LuCu2 (Imma) / LAK (remark: not checked against measurements) / ρ₀λ product along a (constant mean free path approximation): 7.96 ×10⁻¹⁶ Ω m² / ρλ along the b axis at constant λ: 13.7 ×10⁻¹⁶ Ω m² / (ρ₀λ)_c, constant mean free path: 14.9 ×10⁻¹⁶ Ω m² / product of bulk resistivity and electron mean free path, averaged over current directions, with constant mean free path: 11.3 ×10⁻¹⁶ Ω m²
Nb₇B₄C₄ (Immm), relaxed using the r2SCAN functional, a the shortest axis and c the longest / LAK / ρ₀λ product along a (constant mean free path approximation): 14.0 ×10⁻¹⁶ Ω m² / ρλ along the b axis at constant λ: 16.5 ×10⁻¹⁶ Ω m² / (ρ₀λ)_c, constant mean free path: 59.4 ×10⁻¹⁶ Ω m² / resistivity times electron mean free path (same λ for all states, from the directional mean of the conductivity): 20.1 ×10⁻¹⁶ Ω m²